Simulation summary

We ran r²SCAN+rVV10 on Cu2 O6 Se1 (P-1) and found that its net moment is 0.0 μB per atom.

We ran r²SCAN+U on Zn2FeScO5 (Pc) and found that its net moment is 0.0 μB per atom.

When Al1 B1 O5 Si1 (P-1) is calculated with r²SCAN+rVV10, the energy of formation is -3.0 eV per atom.

When the (132) facet of Fe6 Mn2 Ta1 (Imm2) is calculated with DFT (r2SCAN), the surface energy is 2.4 J/m².